[r²SCAN+rVV10] wurtzite GaN with Mg on 8.33% of the cation sites and O on 8.33% of the anion sites, stress-free, one quasi-random Ga44Mg4N44O4 cell (remark: not checked against measurements): static dielectric constant perpendicular to c at fixed strain = 9.38, c-axis static dielectric constant, strain-clamped = 10.53
[r²SCAN+rVV10] wurtzite AlN with Sr on 25% of the cation sites and Zr on 25% of the cation sites, stress-free, one quasi-random Al24Sr12Zr12N48 cell: static dielectric constant perpendicular to c at fixed strain = 12.84, c-axis static dielectric constant, strain-clamped = 15.96
[HSE06] Zn-Zr co-doped wurtzite AlN with 12.5% Zn and 12.5% Zr on the cation sites, cell and ions relaxed to zero stress, single Al36Zn6Zr6N48 SQS cell: static dielectric constant perpendicular to c at fixed strain = 9.30, c-axis static dielectric constant, strain-clamped = 13.87
[PBEsol] Mg-doped wurtzite ZnO with Mg on 16.7% of cation sites, (0001) film, in-plane biaxial strain 0%, a single quasi-random Zn40Mg8O48 configuration (remark: not checked against measurements): static dielectric constant perpendicular to c at fixed strain = 8.84, c-axis static dielectric constant, strain-clamped = 9.79